First-principles data

compound & case & method & remark & result \\
\hline
amorphous In-Zn oxide (In:Zn = 5:1) & In atom (bonded to 5 O; 2.84 Å from the defect) at interstitial H (charge -1; as a hydroxyl; nearest metals Zn at 2.5 Å, In at 2.6 Å, In at 2.8 Å, In at 2.9 Å and In at 2.9 Å) & r2SCAN & such values missed their lab check, which had only other elements; a learned potential made the glass; it may ionize in a larger cell; metals trap two of the electrons, and in HSE06 such forms are almost never as stable as charge +1; includes a lasting rearrangement of the glass; the sign means little, as η is near 1 & ¹¹⁵In nuclear quadrupole coupling constant (C_Q) -327 MHz; EFG tensor asymmetry 0.96 \\
amorphous In-Ga-Zn-O (In:Ga:Zn = 4:1:1) & In atom (bonded to 6 O; 2.89 Å from the defect) at interstitial H (charge -1; as H on metal; nearest metals In at 1.8 Å, In at 2.0 Å, In at 2.9 Å, In at 3.0 Å and Ga at 3.0 Å) & LAK on r2SCAN geometries & such values missed their lab check, which had only other elements; a learned potential made the glass; usually not the lowest form at this charge & ¹¹⁵In nuclear quadrupole coupling constant (C_Q) -173 MHz \\